Computed values

- ordered Ge0.5Si0.5O2 (010) surface in P2_12_12, d_slab = 9.4 Å: DFT (PBE) nearest-neighbor distance averaged over all atoms 1.742 angstrom, distance between the top and bottom atomic planes of the slab 8.996 angstrom, shortest interatomic distance d_min 1.642 angstrom